Computed values

According to DFT-r2SCAN, IrRh2Y5 (space group #55) has a real part of the dielectric constant at a wavelength of 633 nm of 1.1 and an imaginary part of the dielectric function at 633 nm of 15.

At the DFT-r2SCAN level, Sr2GaSi3 (space group Pmm2) shows a real part of the dielectric constant at a wavelength of 633 nm of 1.3 and an imaginary part of the dielectric function at 633 nm of 4.1.

According to DFT-r2SCAN, BiPd8 (space group #139) has a real part of the dielectric constant at a wavelength of 633 nm of -13 and an imaginary part of the dielectric function at 633 nm of 20.

According to DFT-r2SCAN, Pd4CaSi12 (space group #204) has a real part of the dielectric constant at a wavelength of 633 nm of -0.06 and an imaginary part of the dielectric function at 633 nm of 21.